DFT results

Mg5La4Y (space group P4/mmm) / r²SCAN+SOC / density of states within about 0.2 eV of the Fermi energy 1.085 states/eV per atom
(100) TaRu2Ge surface (space group I4/mmm), film thickness 8.3 Å / PBEsol / density of states within about 0.2 eV of the Fermi energy 0.872 states/eV per atom